Co₂₁Ga₂B₆ (space group Fm3̄m) by r²SCAN -> lattice constant a 10.39 Å
Mg2TaN3 (space group C2/c) by HSE -> lattice constant a 9.456 Å, lattice constant b 6.156 Å, lattice constant c 5.674 Å, density 6.152 g/cm³, mean distance to the nearest neighbour 2.005 Å, β of the conventional cell 117.4 °
Y3PtAl3Si2 (space group P-62m) by r²SCAN -> lattice constant a 6.888 Å, lattice constant c 4.236 Å
RhCo₅Al₆ (space group P4/mmm), In_Al (site 1 of 3), on 1 of 24 sublattice sites by r²SCAN -> lattice constant a 2.867 Å, lattice constant c 17.16 Å, mean distance from the doped site to its 8 nearest neighbours 2.540 Å, change in volume per atom 1.322 %
Ga₆NP₂As₃ (space group Pm), O_N, on 1 of 4 sublattice sites by r²SCAN -> lattice constant a 6.630 Å, lattice constant b 3.883 Å, lattice constant c 9.332 Å, mean distance from the doped site to its 4 nearest neighbours 2.328 Å, change in volume per atom 1.379 %
HfTe3 (space group P21/m), Ta substituting for Hf, 1 in 8 by r2SCAN+rVV10 -> lattice constant a 5.884 Å, lattice constant b 3.885 Å, lattice constant c 10.18 Å, mean distance from the doped site to its 8 nearest neighbours 2.935 Å, change in volume per atom -0.648 %
Ni3Sn-type Ni₃In, Al_In, on 1 of 6 sublattice sites by r²SCAN -> lattice constant a 5.240 Å, lattice constant c 4.167 Å, mean distance from the doped site to its 12 nearest neighbours 2.561 Å, change in volume per atom -2.172 %
silver antimony disulfide (AgSbS₂) (space group P1̄) by r²SCAN -> lattice constant a 4.630 Å, lattice constant b 6.803 Å, lattice constant c 13.27 Å